DFT results

compound; space group; case; functional; remark; result; experiment
NiClI; R3m, No. 160; freestanding sheet, 2 layers; LDA (VWN)+U; -; maximum atom-resolved spin moment 1.606 μB; -
Si3Sn2C; P321, No. 150; -; r2SCAN; -; cell volume per atom 20.1 Å³ per atom; -
HfS2 (hafnium disulphide); -; freestanding sheet; LDA; -; conduction band minimum below the vacuum level 6.13 eV; -
Sc2GaN3; I4/mmm; (001) surface, 19.7 Å film; MACE-MPA-0 (machine-learned potential); -; γ_surf 1.08 J/m2; -
ordered Ta0.5Nb0.5Al3; P4/mmm, No. 123; W dopant on a Nb site, 1 in 4; r²SCAN+rVV10; -; mean density of states in a window of roughly ±0.4 eV centred on E_F 0.144 states/eV per atom; -
laitakarite (Bi4Se3); R-3m; N substituting for Se (3-fold site), 1 in 12; PET-MAD-S 1.6+D3(BJ) (machine-learned potential); -; substitution energy 2.33 eV; -
HfO2 (hafnium dioxide); Pca21, No. 29; (100) surface, 5.3 Å film; r2SCAN; -; conduction band minimum below the vacuum level 3.03 eV; HfO2 (phase not stated): electron affinity = 2.5 eV
ordered In0.5Ga1.5O3; Cm, No. 8; neutral Ga monovacancy (site 1 of 3), 30-atom cell, from the pure elements; PBE; -; ΔE_f 8.61 eV; -
InGaSb2; Pmn21; (100) surface, 8.9 Å film; PBE+D3; -; conduction band minimum below the vacuum level 3.70 eV; -
RbK5F6; C2/m; -; HSEsol; doubtful: it includes the strain energy of another functional's geometry; ΔH_mix relative to KF (Fm-3m) and RbF (Fm-3m) 3.937 meV atom⁻¹; -
fluorite-type Al2Cu; -; -; r²SCAN+D3(BJ); -; "mean density of states in a window of roughly ±0.2 eV centred on E_F 0.269 states/eV per atom; Fermi-surface average of v_F 11.86 10⁵ m/s"; -
L12 AgAu3; -; -; PBE; -; cell volume per atom 18.0 Å³ per atom; -
Bi2Sb2Te3S3; Cm, No. 8; -; r²SCAN+D4; doubtful: it includes the strain energy of another functional's geometry; ΔH_mix relative to BiSbTe3 (R3m) and BiSbS3 (R3m) 34.35 meV atom⁻¹; -
BaSrZrTiO6; F-43m, No. 216; -; PBE; -; electron band mass 0.62 m0; -
PbTi3; P63/mmc; (0001) surface, 9.4 Å film; rSCAN; -; mean density of states in a window of roughly ±0.2 eV centred on E_F 1.419 states/eV per atom; -
strontium palladium germanide (SrPd2Ge2); I4/mmm, No. 139; -; r2SCAN; -; mean density of states in a window of roughly ±0.4 eV centred on E_F 0.507 states/eV per atom; -